Simulation summary

Q: What does SevenNet-l3i5 (machine-learned potential) give for PuSe (Pm-3m)?
A: The E_form is -1.5 eV/atom.

Task: estimate the DFT (r2SCAN) result for Hf5Ru4Co (P4/mmm).
Answer: E_form -0.8 eV/atom

Task: estimate the LAK result for Pb3Hf2S7 (I4/mmm) (remark: doubtful: it includes the strain energy of another functional's geometry).
Answer: E_form -1.1 eV/atom

Q: What does DFT (PBEsol) give for Y₂Co₅Sb₂ (P4/mmm)?
A: The E_form is -0.1 eV/atom.

Task: estimate the MACE-MPA-0 (machine-learned potential) result for Ir₄Al₅ (P-1).
Answer: E_form -0.6 eV/atom

Task: estimate the PET-OMat-S (machine-learned potential) result for Ga3AlBSb5 (R3m).
Answer: E_form 0.1 eV/atom

Task: estimate the r2SCAN+rVV10 result for C₄F₆ (R-3m) (remark: doubtful: it includes the strain energy of another functional's geometry).
Answer: E_form -1.1 eV/atom

Q: What does SevenNet-0 (machine-learned potential) give for ReWS₂Se₂ (Pm) (remark: doubtful: it includes the strain energy of another functional's geometry)?
A: The E_form is -0.6 eV/atom.

Task: estimate the DFT (r2SCAN) result for Cd₃Hg₂SeTe₄ (R3m).
Answer: E_form -0.4 eV/atom

Task: estimate the OFR2 result for V₅RuGe₂ (P-4m2) (remark: doubtful: it includes the strain energy of another functional's geometry).
Answer: E_form -0.4 eV/atom

Task: estimate the r2SCAN+D3(BJ) result for Sn₆P₃Se₄S₂ (C2/m).
Answer: E_form -0.3 eV/atom

Task: estimate the LAK result for RhCo₂Ru₂Al₅ (P4/mmm) (remark: doubtful: it includes the strain energy of another functional's geometry).
Answer: E_form -0.7 eV/atom

Task: estimate the PET-OMat-S (machine-learned potential) result for Ba₂InBi₅ (I4mm).
Answer: E_form -0.4 eV/atom

Q: What does DFT (r2SCAN) give for TaRuCoAl₉ (R3) (remark: doubtful: it includes the strain energy of another functional's geometry)?
A: The E_form is -0.3 eV/atom.

Task: estimate the hybrid DFT (HSE06) result for K4F3Br (Pmmm).
Answer: E_form -2.5 eV/atom

Q: What does DFT (PBEsol) give for TaNb₅W₄Co₂ (I4mm)?
A: The E_form is 0.0 eV/atom.